Computed values

Formula  Space group  System  Method  Result
Heusler TiMnCo2  Fm-3m  (331) surface  r²SCAN  work function 4.14 eV
Gd15TiO24  R-3  -  r²SCAN  volume 15.4 Å³/atom